Computed values

NbW3Se8 (Pmm2), neutral Se vacancy (site 1 of 4), 24-atom cell, from the pure elements by PBE+D3(BJ) => E_form 3.4 eV
magnesium cadmium zinc sulfide (MgCd2ZnS4) (Pm, monoclinic), V_S^0 (next to 3 Cd and 1 Mg), 32-atom cell, from the pure elements by PBEsol+D3 (remark: doubtful: it includes the strain energy of another functional's geometry) => E_form 3.3 eV